Task: estimate the BEEF-vdW on rescaled rev-vdW-DF2 geometries result for Br in place of one Al atom in the top plane of the Al/Ir-terminated IrAl(110) surface (Br relaxes off the site) (remark: the same calculation in rev-vdW-DF2 missed its lab check on pure metals).
Answer: formation energy of substitutional Br on the Al site relative to HBr(g) − 1/2 H<sub>2</sub>(g) and Al(s) 1.53 eV and segregation energy E<sub>seg</sub> with respect to the same type of site at a depth of 4.4 Å (negative if this site is favoured) -5.75 eV

Q: What does RPBE on rescaled rev-vdW-DF2 geometries give for one Ag atom filling a single Ti vacancy 1.8 Å beneath the Si-terminated (111) facet of TiSi<sub>2</sub> (C54) (axes a < b < c, Ag relaxes off the site) (remark: the same calculation in rev-vdW-DF2 missed its lab check on pure metals; the clean surface is partly reconstructed)?
A: The Ag-for-Ti substitution energy vs. solid silver and titanium is 2.23 eV and the segregation energy E<sub>seg</sub> with respect to the same type of site at a depth of 4.7 Å (negative if this site is favoured) is -1.18 eV.

Task: estimate the rev-vdW-DF2 result for Br_Al in NiAl(110) (Al/Ni-terminated, site depth 2.1 Å) (remark: this method missed its lab check on pure metals).
Answer: formation energy of substitutional Br on the Al site relative to HBr(g) − 1/2 H<sub>2</sub>(g) and Al(s) 4.05 eV and segregation energy E<sub>seg</sub> with respect to the same type of site at a depth of 4.2 Å (negative if this site is favoured) -0.11 eV

Task: estimate the BEEF-vdW on rescaled rev-vdW-DF2 geometries result for Cu(100) with one top-layer Cu atom replaced by F (F relaxes off the site) (remark: the same calculation in rev-vdW-DF2 missed its lab check on pure metals).
Answer: formation energy of substitutional F on the Cu site relative to HF(g) − 1/2 H<sub>2</sub>(g) and Cu(s) -0.12 eV and segregation energy E<sub>seg</sub> with respect to the same type of site at a depth of 5.4 Å (negative if this site is favoured) -1.83 eV

Q: What does BEEF-vdW on rescaled rev-vdW-DF2 geometries give for C in place of one Si atom 3.8 Å below the Co/Si-terminated CoSi2(110) surface (remark: the same calculation in rev-vdW-DF2 missed its lab check on pure metals)?
A: The substitution energy E<sub>subst</sub> with CH<sub>4</sub> gas minus 2 H<sub>2</sub> as the C source and solid Si as the Si sink is 3.82 eV.

Q: What does rev-vdW-DF2 give for one silicon atom incorporated at the tantalum lattice site 4.2 Å below the TaSi<sub>2</sub> (10-12) surface terminated by silicon (remark: this method missed its lab check on pure metals)?
A: The Si-for-Ta substitution energy vs. solid silicon and tantalum is 3.92 eV.

Task: estimate the RPBE on rescaled rev-vdW-DF2 geometries result for Mo(110) with one top-layer Mo atom replaced by Al (remark: the same calculation in rev-vdW-DF2 missed its lab check on pure metals).
Answer: Al-for-Mo substitution energy vs. solid aluminum and molybdenum -1.24 eV and segregation energy E<sub>seg</sub> with respect to the same type of site at a depth of 4.4 Å (negative if this site is favoured) -0.67 eV

Q: What does BEEF-vdW on rescaled rev-vdW-DF2 geometries give for Ti_Si in ScSi(010) (Sc-terminated, site depth 5.4 Å) (axes c < a < b) (remark: the same calculation in rev-vdW-DF2 missed its lab check on pure metals; run without spin, though it may be magnetic)?
A: The Ti-for-Si substitution energy vs. solid titanium and silicon is 3.06 eV.